First-principles data

* K2AuBi in Cmcm, orthorhombic: MACE-MPA-0 (machine-learned potential) formation energy per atom -0.44 eV/atom
* Al4TeSeSO, isolated sheet: PBEsol+D3(BJ) (remark: doubtful: it includes the strain energy of another functional's geometry) formation energy per atom -0.80 eV/atom
* L12 PtAu3: PBE (remark: doubtful: it includes the strain energy of another functional's geometry) formation energy per atom 0.08 eV/atom
* HfZrS3Te in Cm, monoclinic, isolated sheet, 1L: SevenNet-l3i5 (machine-learned potential) (remark: doubtful: it includes the strain energy of another functional's geometry) formation energy per atom -1.39 eV/atom
* L1₁-ordered PtCu: vdW-DF-C09 (remark: doubtful: it includes the strain energy of another functional's geometry) formation energy per atom -0.12 eV/atom
* PdBr2 in R-3m, rhombohedral, isolated sheet, 1L: r2SCAN (remark: doubtful: it includes the strain energy of another functional's geometry) formation energy per atom -0.31 eV/atom
* TaMoSe4 in Cm, monoclinic: PBE (remark: doubtful: it includes the strain energy of another functional's geometry) formation energy per atom -0.71 eV/atom
* InGaAsBi in R3m: PET-OMat-S+D3(BJ) (machine-learned potential) formation energy per atom -0.04 eV/atom